Calculated properties

Compound, Space group, Case, Method, Isotropic ⁹Be HFCC a_iso [MHz], Axial hyperfine constant (A∥ − a_iso)/2 of the ⁹Be nucleus [MHz], ⁹Be quadrupole coupling constant [MHz], Spin-up minus spin-down electron count in the atom's Voronoi cell [electrons]
BN, F-43m, "Be on B's site next to C on N's site, charge -1, spin 1/2, about C3v symmetry, nucleus: Be with 3 N at 1.63 Å and 1 C at 1.82 Å, part of the defect, 1.82 Å from the atom with the most spin", PBEsol on HSE06 geometries, -10.4, -4.13, 1.02, 0.135
AlN, -, "beryllium–yttrium defect pair (Be_Al–Y_Al), charge 0, spin 1/2, about C1 symmetry, nucleus: Be with 4 N at 1.79 to 1.83 Å, part of the defect, 1.83 Å from the atom with the most spin", PBEsol on HSE06 geometries, 3.13, -0.52, 0.49, 0.002
cubic diamond (C), -, "beryllium–sulfur defect pair (Be_C–S_C), charge -1, spin 1/2, about Cs symmetry, nucleus: Be with 3 C at 1.61 Å and 1 S at 1.76 Å, part of the defect, 1.76 Å from the atom with the most spin", DD-PBE0 on HSE06 geometries, 1.31, -0.34, 1.75, 0.005
4H-SiC, P63mc, "Be on C's site, 4H polytype, charge -1, spin 1/2, on the quasi-cubic site of C, about Cs symmetry, nucleus: Be with 4 Si at 1.97 to 2.02 Å, part of the defect and with the most spin", PBEsol on HSE06 geometries, -4.22, -4.92, 1.18, 0.287